Crystal	Symmetry	Theory	Result
monoclinic LaNb4S8	C2/m	r²SCAN	nearest neighbours (Nb–S) 2.43 Å; nearest neighbours (La–S) 2.84 Å
hexagonal Ba5As3	P6_3/mcm	r2SCAN+rVV10	nearest neighbours (Ba–As) 3.27 Å